Crystal  System  Functional  Remark  Result
V_O + 2 F near the a-Al2O3/a-InGaZn4O7 interface  depth in a-Al2O3 = 1.9 Å, relative to interface 1  DFT-HSE06  one site in one model; the glass itself may hold the carrier; this method missed its lab check  Fermi level above the amorphous InGaZn4O7 VBM at which charge states +2 and +1 have equal formation energy 0.53 eV; Fermi level above the amorphous InGaZn4O7 VBM at which charge states +1 and 0 have equal formation energy 0.53 eV
oxygen-vacancy–nitrogen complex near the interface of an amorphous HfO2 film on amorphous InGaZn4O7  depth in a-HfO2 = 1.0 Å, relative to interface 1  DFT-HSE06  one site in one model; a metastable level; the glass itself may hold the carrier; includes a wider rearrangement of the stack; this method missed its lab check  Fermi level above the amorphous InGaZn4O7 VBM at which charge states +1 and 0 have equal formation energy 2.31 eV